Calculated properties

With RPBE, we obtain for Mo self-diffusion along the Σ3 (112)[1-10] symmetric tilt grain boundary in bcc Mo (remark: the same calculation in r2SCAN missed its lab check) an Em of the Mo vacancy along [1-10] of 1.21 eV, an Em of the Mo vacancy along [11-1] of 0.99 eV and a diffusion barrier of the Mo self-interstitial along [11-1] of 0.00 eV.